Computed values

When La5Sn2Se2 (space group Cmce) is calculated with r2SCAN+rVV10, the mean Bader basin volume (La) is 25.8 Å³, the mean Bader basin volume (Sn) is 36.5 Å³ and the mean Bader basin volume (Se) is 33.8 Å³.